Simulation summary

The band of the Hf-O stretch of OH bonded to Hf (mixed with the motion of the slab's own bonds; the highest in wavenumber of 3 such; one mode per cell) at the reacting site before the step Hf-O-H* + InMe3 → Hf-O-InMe2* + CH4 (earlier: HfCl4 binds at O-H and loses Cl as HCl, then H2O replaces the grafted group's Cl with OH, releasing HCl (three times)) on α-cristobalite SiO2(101) surface with 4.9 single silanol groups per nm² (slab model with a cell area of 1.6 nm²) was studied in rev-vdW-DF2 (remark: such values missed their lab check in r2SCAN+rVV10; less sure, as it couples to atoms that were held), where its harmonic normal-mode frequency equals 685 cm-1.
Within r2SCAN+rVV10, a gain peak (mostly the C-H stretch of CH3 bonded to N; the higher in wavenumber of 2 such) in the infrared difference spectrum (after less before, reacting groups only, field normal to the surface, 20 cm-1 line width) of the step SiMe3(NMe2) → SiMe3* + NMe2* on clean (110) surface of molybdenum (slab model with a cell area of 1.1 nm²) (remark: such values missed their lab check in r2SCAN+rVV10; the product may have lower forms) is found to have a harmonic normal-mode frequency of 2967 cm-1.
Within r2SCAN+rVV10, the band of the Ga-O stretch of OH bonded to Ga (the higher in wavenumber of 2 such; one mode per cell) at the reacting site before the step O-H* + O-AlMe2* → (O)2AlMe* + CH4 (earlier: AlMe3 monomer binds at O-H and loses Me as CH4) on a-InGaZnO4 with 6.9 surface OH sites per nm² (slab model with a cell area of 1.2 nm²) (remark: such values missed their lab check in r2SCAN+rVV10; one small patch, and a learned potential made the glass; noisy force constants) is found to have a harmonic normal-mode frequency of 669 cm-1.
The band of the symmetric Si-C stretch of CH3 bonded to Si (one mode per cell) at the reacting site after the step SiMe3(NMe2) → SiMe3* + NMe2* on clean GaAs(110) slab (slab model with a cell area of 1.4 nm²) was studied in DFT-PBEsol (remark: the product may have lower forms), where its harmonic normal-mode frequency equals 614 cm-1.